{"compound": "hexagonal Ti5Sn3", "space_group": "P6_3/mcm", "system": "start: r²SCAN", "method": "G₀W₀@r2SCAN", "G0W0 electron lifetime at 2 eV [fs]": 2.8, "inelastic mean free path (IMFP) of 2 eV electrons from G₀W₀ [nm]": 0.3, "hot-hole lifetime at 2 eV (G0W0) [fs]": 4.5, "inelastic scattering length of holes at 2 eV in the G0W0 approximation [nm]": 1.0, "inelastic mean free path (IMFP) of 5 eV electrons from G₀W₀ [nm]": 0.3}